DFT results

Sn4SSe3 (space group Pmmm) by DFT-PBEsol => frequency of the lowest Γ-point optical mode (negative values denote imaginary frequencies) -61.17 cm^-1
Ta5W (space group P-3m1), at a pressure of 16 GPa by EAM (force field) => frequency of the lowest Γ-point optical mode (negative values denote imaginary frequencies) 90.53 cm^-1
Sn3SSe5 (space group P3m1) by rev-vdW-DF2 => frequency of the lowest Γ-point optical mode (negative values denote imaginary frequencies) 20.82 cm^-1
Pb3ZnSeTe3 (space group Pm) by DFT-PBEsol => frequency of the lowest Γ-point optical mode (negative values denote imaginary frequencies) 26.69 cm^-1
trigonal silver dicyanamide (AgC2N3) by DFT-r2SCAN => frequency of the lowest Γ-point optical mode (negative values denote imaginary frequencies) 10.94 cm^-1, mean clamped-ion dielectric constant 3.618, orientationally averaged refractive index in the long-wavelength limit 1.902, birefringence Δn (ne − no) 0.632
tetragonal yttrium dicarbide by DFT-HSE06 => frequency of the lowest Γ-point optical mode (negative values denote imaginary frequencies) 331.7 cm^-1
Hf4AgZnN2 (space group P-6m2) by DFT-PBEsol => frequency of the lowest Γ-point optical mode (negative values denote imaginary frequencies) 38.27 cm^-1
aluminum arsenide (AlAs) (space group P4_2/mnm), -3.6% [110] uniaxial strain by DFT-PBEsol => frequency of the lowest Γ-point optical mode (negative values denote imaginary frequencies) 15.83 cm^-1, κl,avg (300 K) 18.80 W/m·K, κ_lat ⊥ c at 300 K 15.69 W/m·K, phonon thermal conductivity along the c-axis at 300 K 25.02 W/m·K, mean phonon thermal conductivity κph at 300 K, excluding phonon-isotope scattering 18.80 W/m·K; vs observed: unstrained AlAs (F-43m): thermal conductivity = 0.8 W/(cm K), or 80 W/(m K) (300 K); unstrained AlAs (sphalerite, F-43m): thermal conductivity = 84 W/(m K) (300 K); unstrained AlAs (zincblende, F-43m): thermal conductivity = 0.8 W/(cm K)
CaAg2Ge2 (space group I4/mmm), +1% uniaxial strain along [110] by DFT-HSE06 => frequency of the lowest Γ-point optical mode (negative values denote imaginary frequencies) 62.72 cm^-1
SnWMoTe6 (space group Cm) by rVV10 => frequency of the lowest Γ-point optical mode (negative values denote imaginary frequencies) 37.75 cm^-1
Li5AgCu4 (space group Cmmm) by DFT-r2SCAN => frequency of the lowest Γ-point optical mode (negative values denote imaginary frequencies) 56.75 cm^-1
Cs2CaH2F2 (space group I4/mmm) by DFT-r2SCAN => frequency of the lowest Γ-point optical mode (negative values denote imaginary frequencies) 52.10 cm^-1, mean clamped-ion dielectric constant 2.641, orientationally averaged refractive index in the long-wavelength limit 1.625, birefringence Δn (ne − no) -0.009
Lu2AsBi (space group R-3m) by DFT-PBEsol => frequency of the lowest Γ-point optical mode (negative values denote imaginary frequencies) 87.34 cm^-1
ThOsH6 (space group R-3m), biaxially strained by +2% in the (10-10) plane by DFT-PBEsol => frequency of the lowest Γ-point optical mode (negative values denote imaginary frequencies) 62.43 cm^-1, mean clamped-ion dielectric constant 9.602, orientationally averaged refractive index in the long-wavelength limit 3.099
Na2BiInTe4 (space group P2/m) by SevenNet-0 (machine-learned potential) => frequency of the lowest Γ-point optical mode (negative values denote imaginary frequencies) 30.84 cm^-1
CaAlGaPo4 (space group I222) by DFT-HSE06 => frequency of the lowest Γ-point optical mode (negative values denote imaginary frequencies) 33.81 cm^-1
GeSi5C2 (space group Pmm2) by DFT-PBEsol => frequency of the lowest Γ-point optical mode (negative values denote imaginary frequencies) 83.25 cm^-1
Tl2PdCl3Br (space group Amm2), -1.6% [001] uniaxial strain by DFT-r2SCAN => frequency of the lowest Γ-point optical mode (negative values denote imaginary frequencies) 32.91 cm^-1, mean clamped-ion dielectric constant 3.827, orientationally averaged refractive index in the long-wavelength limit 1.956
Ta8Pd (space group I4/mmm), at a pressure of 3 GPa by DFT-PBEsol => frequency of the lowest Γ-point optical mode (negative values denote imaginary frequencies) 92.35 cm^-1
zinc gallium selenide (ZnGa2Se4) (space group P-42m) by DFT-r2SCAN => frequency of the lowest Γ-point optical mode (negative values denote imaginary frequencies) 77.38 cm^-1
HfSn2S6 (space group R-3), at a pressure of 0.5 GPa by PET-OMAD-S+D3(BJ) (machine-learned potential) => frequency of the lowest Γ-point optical mode (negative values denote imaginary frequencies) 53.10 cm^-1
CrCu5 (space group Cmmm) by DFT-PBEsol (remark: not the ground state) => frequency of the lowest Γ-point optical mode (negative values denote imaginary frequencies) 158.4 cm^-1
Mg5S3SeTe (space group Imm2), at 0.5 GPa by DFT-PBEsol => frequency of the lowest Γ-point optical mode (negative values denote imaginary frequencies) 43.57 cm^-1, mean clamped-ion dielectric constant 4.659, orientationally averaged refractive index in the long-wavelength limit 2.158
Bi2Te3-type indium(III) telluride (space group R-3m), +2.4% uniaxial deformation along [0001], cell otherwise fixed by HSE06+D3(BJ) => frequency of the lowest Γ-point optical mode (negative values denote imaginary frequencies) -47.02 cm^-1